Calculated properties

| formula | symmetry | theory | remark | highest optical phonon frequency at Γ [cm⁻¹] |
|---|---|---|---|---|
| tetragonal Pd5Cu4 | I4/mmm | MEAM (force field) | without LO-TO splitting | 211 |